Calculated properties

Within SevenNet-0 (machine-learned potential), a (11-20)-oriented surface of rhombohedral PtBa2Si (R3m) (6.5 Å thick film) is found to have a surface energy σ of 0.31 J m⁻².
Within HSE, a (100)-oriented surface of tetragonal Rh3BSn (I4/mcm) (8.6 Å thick film) (remark: doubtful: it includes the strain energy of another functional's geometry) is found to have a surface energy σ of 1.69 J m⁻².